Calculated properties

According to DFT-PBE, an InAs(110) slab (17.2 Å thick film) has a surface formation energy of 0.49 J/m². When it is measured, the surface energy is 0.43 J/m² (single crystal, (110) face, indentation).
At the DFT-PBEsol level, the (110) surface of zinc-blende GaN (space group F-43m) (6.4 Å film) shows a surface formation energy of 1.92 J/m².
At the DFT-PBEsol level, a Sr₂ZrTiO₆(100) slab (space group I4/m) (11.2 Å thick film) shows a surface formation energy of 1.10 J/m².
At the MACE-MPA-0 (machine-learned potential) level, the (110) surface of NiSi2 (space group Fm-3m) (3.8 Å film) shows a surface formation energy of 1.25 J/m².
At the DFT (LDA) level, an ordered CdS₀.₅Se₀.₅(112̄0) slab (space group R3m) (8.6 Å thick film) (remark: doubtful: it includes the strain energy of another functional's geometry) shows a surface formation energy of 0.44 J/m².
At the DFT-PBE level, the (100) surface of CaAg (space group Cmcm) (6.2 Å film) shows a surface formation energy of 0.67 J/m².
According to DFT (LDA), the (010) surface of ZrTiN (space group Cmmm) (3.8 Å film) (remark: doubtful: it includes the strain energy of another functional's geometry) has a surface formation energy of 2.67 J/m².
According to optB88-vdW, a CoPtGeSi(010) slab (space group Pmc2₁) (6.0 Å thick film) (remark: doubtful: it includes the strain energy of another functional's geometry) has a surface formation energy of 1.90 J/m².
According to PET-OMAD-S (machine-learned potential), an ordered Ga₀.₇₅Al₀.₂₅Sb(112̄0) slab (space group P3m1) (6.5 Å thick film) has a surface formation energy of 0.51 J/m².
At the DFT (LDA) level, a β-NaFeO2-type MgSiN₂(010) slab (6.5 Å thick film) (remark: doubtful: it includes the strain energy of another functional's geometry) shows a surface formation energy of 2.32 J/m².
At the DFT-PBEsol level, a NiAs-type CrTe(101̄0) slab (3.5 Å thick film) shows a surface formation energy of 0.54 J/m².
At the DFT-PBE level, a TaVO₅(100) slab (space group Pmn2₁) (3.8 Å thick film) shows a surface formation energy of 0.45 J/m².
At the DFT (r2SCAN) level, a Sn₂CGe(101̄0) slab (space group P6₃mc) (16.9 Å thick film) (remark: doubtful: it includes the strain energy of another functional's geometry) shows a surface formation energy of 0.50 J/m².
At the vdW-DF-C09 level, the (100) surface of ZrMoTe8 (space group P422) (6.5 Å film) shows a surface formation energy of 0.34 J/m².
At the DFT-PBEsol level, the (001) surface of YP (space group Fm-3m) (16.8 Å film) shows a surface formation energy of 0.85 J/m².
According to DFT-PBE, a Sn₄As₃(101̄1) slab (space group R3̄m) (3.5 Å thick film) (remark: doubtful: it includes the strain energy of another functional's geometry) has a surface formation energy of 0.50 J/m².